Task: estimate the PBEsol on HSE06 geometries result for the (F$_{\mathrm{i}}$ + Sc$_{\mathrm{Si}}$) complex in 4H-silicon carbide (4H polytype, charge +1, spin 1/2, on the quasi-cubic site of Si, about Cs symmetry, nucleus: Sc with 1 F at 1.88 Å, 4 C at 2.06 to 2.20 Å and 3 Si at 2.60 Å, part of the defect, 2.17 Å from the atom with the most spin) (remark: not checked against measurements).
Answer: e²qQ/h of ⁴⁵Sc -21.0 MHz

Q: What does HSE06 hybrid DFT give for the (Sc$_{\mathrm{Zr}}$ + Sc$_{\mathrm{Zr}}$) complex in monoclinic zirconia (charge -1, spin 1/2, about C1 symmetry, nucleus: Sc with 7 O at 2.06 to 2.35 Å, part of the defect, 2.19 Å from the atom with the most spin) (remark: not checked against measurements; this charge is never the stable one)?
A: The e²qQ/h of ⁴⁵Sc is -12.2 MHz and the quadrupole asymmetry parameter is 0.08.